Compound & Symmetry & Method & Remark & Onset of direct absorption at 1 per μm [eV] & Calculated onset above band gap [eV] & Onset of direct absorption at 10 per μm [eV] & Direct absorption at 589 nm [per μm] & Efficiency of an ideal solar cell 0.5 μm thick by direct absorption [%] \\
\hline
CaHAt & P4/nmm, no. 129 & r2SCAN+rVV10 shifted to the HSE06 gap & - & 4.05 & 0.45 & 4.35 & 0.00 & 0.0 \\
Na$_2$BiScS$_4$ & P2/m, no. 10 & r2SCAN shifted to the HSE06 gap & - & 3.24 & 0.54 & 3.48 & 0.00 & 2.3 \\
Na$_2$DyYS$_4$ & P2/m, no. 10 & r2SCAN shifted to the HSE06 gap & 4f levels left out & 4.03 & 0.80 & 4.08 & 0.00 & 0.0 \\
SrAcScO$_4$ & I4mm, no. 107 & r2SCAN shifted to the HSE06 gap & - & 5.52 & 0.62 & 6.17 & 0.00 & 0.0 \\
LiHF & Fmmm, no. 69 & r2SCAN+rVV10 shifted to the HSE06 gap & - & 9.43 & 0.04 & 10.05 & 0.00 & 0.0 \\
Mn$_3$SnCl$_8$ & R$\bar{3}$m, no. 166 & r2SCAN+U+rVV10 shifted to the HSE06 gap & - & 4.35 & 0.36 & 4.56 & 0.00 & 0.0 \\
LiTl$_2$VCl$_6$ & C2/m, no. 12 & r2SCAN+U+rVV10 shifted to the HSE06 gap & - & 3.09 & 0.25 & 4.15 & 0.00 & 0.9 \\
C$_{12}$H$_{30}$N$_4$O$_4$ & P$\bar{1}$, no. 2 & r2SCAN+rVV10 shifted to the HSE06 gap & - & 7.15 & 0.07 & 7.18 & 0.00 & 0.0 \\
LiCrBO$_3$ & P$\bar{1}$, no. 2 & r2SCAN+U shifted to the HSE06 gap & - & 3.85 & 0.16 & 6.19 & 0.00 & 0.2 \\
Fr$_5$H$_3$Br$_2$ & C2/m, no. 12 & r2SCAN+rVV10 shifted to the HSE06 gap & - & 3.65 & 0.20 & 4.23 & 0.00 & 0.7 \\
Ba$_3$Lu$_2$O$_5$S & P4/mmm, no. 123 & r2SCAN shifted to the HSE06 gap & - & 4.41 & 0.47 & 5.33 & 0.00 & 0.0 \\
C$_{10}$H$_{40}$Mn$_2$N$_{10}$S$_6$Sn$_2$ & P$\bar{1}$, no. 2 & r2SCAN+rVV10 shifted to the HSE06 gap & - & 3.22 & 0.02 & 4.89 & 0.00 & 1.5 \\
CsLiTcBr6 & P312 & r2SCAN+rVV10 shifted to the HSE06 gap & - & 2.92 & 0.03 & 3.09 & 0.00 & 5.5 \\
NaGaCl$_3$ & P2$_1$/c, no. 14 & r2SCAN+rVV10 shifted to the HSE06 gap & - & 5.25 & 0.00 & 5.31 & 0.00 & 0.0 \\
AcFe3(BO3)4 & R32 & r2SCAN+U shifted to the HSE06 gap & - & 3.75 & 0.11 & 4.16 & 0.00 & 0.4 \\
Fe$_2$V$_4$O$_{13}$ & P2$_1$/c, no. 14 & r2SCAN+U shifted to the HSE06 gap & - & 3.69 & 0.14 & 3.95 & 0.00 & 0.6 \\
BiAlO3 & Pmc21 & r2SCAN shifted to the HSE06 gap & - & 4.07 & 0.47 & 4.77 & 0.00 & 0.0 \\
Ba$_3$HoInS$_6$ & R$\bar{3}$c, no. 167 & r2SCAN+rVV10 shifted to the HSE06 gap & 4f levels left out & 3.72 & 0.24 & 3.84 & 0.00 & 0.5 \\
Bi2OSF2 & Pmc21 & r2SCAN+rVV10 shifted to the HSE06 gap & - & 3.40 & 0.03 & 4.10 & 0.00 & 1.6 \\
C$_{14}$H$_{10}$CuN$_2$O$_8$ & P$\bar{1}$, no. 2 & r2SCAN+rVV10 shifted to the HSE06 gap & - & 3.78 & 0.75 & 4.84 & 0.00 & 0.7 \\
RbSb(CO$_3$)$_2$ & C2/c, no. 15 & r2SCAN shifted to the HSE06 gap & - & 5.98 & 0.20 & 6.05 & 0.00 & 0.0 \\
γ-Ca$_2$SiO$_4$ & - & r2SCAN shifted to the HSE06 gap & - & 6.50 & 0.57 & 7.39 & 0.00 & 0.0 \\
C10H9AgF3N3O3S & P-1 & r2SCAN+rVV10 shifted to the HSE06 gap & - & 5.20 & 0.42 & 5.62 & 0.00 & 0.0 \\
RaGeN$_2$ & Cmce, no. 64 & r2SCAN shifted to the HSE06 gap & - & 3.47 & 0.39 & 4.29 & 0.00 & 1.3 \\